| crystal | space group | case | method | remark | result |
|---|---|---|---|---|---|
| SrMgNBr | No. 166 | - | PET-MAD-S 1.6+D3(BJ) (machine-learned potential) | - | lowest ω_opt(Γ) (< 0 if imaginary) 53.64 1/cm |
| α-quartz silica | No. 154 | +2.25% shear strain between [1-100] and [0001] | r²SCAN | - | E(ε) − E(0) 1.207 meV per atom; shear component of the stress tensor 1.374 GPa |
| Pd2GaAl2 | No. 164 | - | r²SCAN | - | electronic DOS in a window of about ±0.2 eV centered on the Fermi energy 0.218 states/eV per atom; Drude plasma energy ħω_p averaged over directions 5.927 eV; basal-plane Drude plasma energy ħω_p 6.478 eV; free-carrier plasma energy in the c direction 4.635 eV; (ρλ)_avg over directions 14.60 10⁻¹⁶ Ω m²; product of resistivity and electron mean free path in the ab plane 12.37 10⁻¹⁶ Ω m² |
| Ni2CuIn | No. 123 | - | LDA | doubtful | average Fermi velocity 4.271 10⁵ m/s |
| NaAg2AlF6 | Fm-3m | - | HSE | - | volume 12.8 A^3/atom |
| V4C2AsSe | No. 187 | - | GGA-PBEsol | - | E_f -0.64 eV per atom |
| Rh2PtCoAl4 | No. 166 | - | r²SCAN | - | D_calc 8.937 g cm⁻³; nearest-neighbor distance averaged over all atoms 2.527 Å; lattice parameter along the a axis 4.208 Å; unit-cell parameter c 20.64 Å; average of the 8 shortest interatomic distances from the Co site 2.538 Å |
| ordered GaTe0.75Se0.25 | No. 6 | - | rVV10 | - | mean Se–neighbor distance (3 nearest neighbors) 2.570 Å; mean Te–neighbor distance (3 nearest neighbors) 2.709 Å |